Crystal	Functional	Remark	Formation energy relative to CH4(g), NH3(g) and H2(g) [eV]
CH3C(C)(CH3)NH2/Ni(111) adsorption system	optB88-vdW//rev-vdW-DF2	the same calculation in rev-vdW-DF2 missed its lab check	2.57